Simulation summary

Calculations on TiAl3-type Pd3Tl (I4/mmm, no. 139) with isotropic Eliashberg theory in PBEsol yield an isotropic Eliashberg T_c of 0.0 K.
With hybrid DFT (HSE06), we obtain for LiBaP (P-6m2) a calculated energy gap of 1.37 eV.
With r²SCAN+rVV10, we obtain for Y3Zn11 (Immm, no. 71) a cell volume per atom of 17.2 Å³/atom.
Calculations on MgNb2CN2 (P-3m1, no. 164) with a learned potential, at 300 K with vibrations, on a structure that the potential relaxed and DFT didn't yield a volume at 300 K from a machine-learned potential including vibrational effects of 10.72 Å³/atom.
With DFT (PBEsol), we obtain for NaHg (I4/mmm) (wavelength: 800, thickness: 10) a lowest plasma energy ħω_p over all polarisations of 5.17 eV, a ratio of the second-largest to the largest principal plasma energy of 1, a width of the transparency window above the lowest plasmon of 0.00 eV, a reflectivity R(λ = 800 nm) of 91 %, a localized surface plasmon resonance quality factor −ε_1/ε_2 at 800 nm of 4.95 and a lightness in CIE L*a*b* colour space of 76.
Calculations on ScPd2Be2Al (Cmmm, no. 65) with DFT (PBEsol) yield an ω_log of 21.1 meV, a London penetration depth λ_L in the clean limit of 45 nm, a coherence length ξ of the defect-free superconductor of 118 nm, a spread of SC gap Δ(k) over the FS of 70 % and a twice the first moment of the Eliashberg function α²F(ω) of 437 meV².
With DFT (r2SCAN), we obtain for YNiSn (P-62m, no. 189) a calculated energy gap of 0.00 eV.
Calculations on SrAu2Si2 (I4/mmm, no. 139) with HSE06, intrinsic part, bands filled at 300 K yield a spin Hall conductivity σ_SH from the HSE06 hybrid functional of 141 ħ/e S/cm and a collinear spin Hall conductivity from HSE06 with spins parallel to the spin current of 163 ħ/e S/cm.
Calculations on PdSi3As4 (I-42m) with r²SCAN+rVV10 yield a magnetic moment per atom of 0.00 μB per atom.
With DFT (r2SCAN), we obtain for CaNiCu4 (P-6m2) a r2SCAN square-wire resistivity ρ (w = 8 nm, T = 300 K) of 19.0 μΩ-cm.
With r²SCAN+rVV10, we obtain for GeSiCl (P-3m1, no. 164) a magnetic moment per atom of 0.00 μB per atom.
With DFT (PBEsol), we obtain for Ti3SnC (Pm-3m, no. 221) a ρ_calc of 6.17 g/cm3 and a DOS at E_F of 0.88 per eV per atom.
Calculations on Ba3Au (P-3m1) with DFT (PBEsol) yield an ω_log of 4.9 meV and a twice the first moment of the Eliashberg function α²F(ω) of 15 meV².
With DFT (r2SCAN), we obtain for CaBiS2I (C2/m) a m_h* along the heaviest direction of 3.71 m_0, a separation ΔE between the top valence band and the next lower band at the hole band edge of 0.28 eV, a minimum interband spacing to the next-higher band over near-edge electron states of 0.64 eV, a closest approach in energy of the top valence band to the next lower band around the VBM of 0.16 eV and a r2SCAN mean in-plane electron effective mass m_e* of 0.32 m_0.
Calculations on Re2Al3Ge (P4mm, no. 99) with linear response in PBEsol yield an electron-phonon coupling parameter λ_el-ph of 0.92.
Calculations on MgIr3B (Pm-3m, no. 221) with DFT (r2SCAN) yield a ρ_calc of 14.87 g/cm3, a signed distance to the hull of all other phases (positive above) of 104 meV atom⁻¹, a cohesion energy of 6.15 eV per atom and a DOS at E_F of 0.33 per eV per atom.
Calculations on LiPdH (P4/mmm, no. 123) with DFT (r2SCAN) yield an ω_log of 37.4 meV, an intrinsic London penetration depth calculated with r²SCAN of 40 nm, a clean-limit coherence length (r2SCAN) of 1886 nm, a Fermi-surface variation of the superconducting energy gap Δ calculated with r2SCAN of 253 % and an electron–phonon coupling constant times mean square phonon energy in r2SCAN of 1262 meV².
With r²SCAN+rVV10, we obtain for Na2PdF4 (P21/c, no. 14) a ΔE_f of -2.35 eV per atom.
Calculations on SrAuAl (P213, no. 198) with DFT (r2SCAN) yield a magnetic moment per atom of 0.00 μB per atom.
Calculations on LiGdCl4 (I41/a, no. 88) with r²SCAN+rVV10 yield a ΔE_f of -2.49 eV per atom.
Calculations on LuBe5 (P6/mmm) with anisotropic Eliashberg theory in PBEsol yield an anisotropic Eliashberg T_c of 0.3 K.
Calculations on Sr2GaHf2N5 (P3m1) with r²SCAN+rVV10, averaged at 300 K yield a direction-averaged hole mass of 0.80 m_0.
With DFT (r2SCAN), we obtain for CsBO(OH)2 (P4bm) a ΔE_f of -1.87 eV per atom.
With r²SCAN+rVV10, we obtain for K2PdBr4 (P4/mmm) a frequency of the lowest-lying optical mode of 54 cm-1, a maximum zone-center phonon frequency with LO-TO splitting of 255 cm-1 and a total width Δω of the hyperbolic spectral ranges of 43 cm-1.
Calculations on YSe (R3m) with DFT (r2SCAN) yield a ρ_calc of 5.76 g/cm3, a cohesion energy of 5.32 eV per atom and a DOS at E_F of 0.208 per eV per atom.
With hybrid DFT (HSE06), we obtain for tetragonal SnF2 a calculated energy gap of 4.16 eV.
With phonons alone in PBEsol, at 300 K, we obtain for CsCl-type IrAl an electronic mean free path ℓ at T = 300 K of 112.2 nm.
With DFT (r2SCAN), we obtain for Pd3Ga7 (Im-3m, no. 229) a cell volume per atom of 16.9 Å³/atom.
With DFT (r2SCAN), we obtain for ScCl2F (Immm, no. 71) (remark: without LO-TO splitting) a highest optical phonon frequency at Γ of 439 cm-1.
With phonons alone in PBEsol, at 300 K, we obtain for Sc2NS (P63/mmc, no. 194) an electronic mean free path ℓ at T = 300 K of 7.3 nm.
With r²SCAN+rVV10, we obtain for LiY3SiSe6S (P63, no. 173) an average frequency of the IR-active modes of 125 cm-1.
With r²SCAN+rVV10, we obtain for PdTiS2 (P3m1) a ΔE_f of -1.02 eV per atom.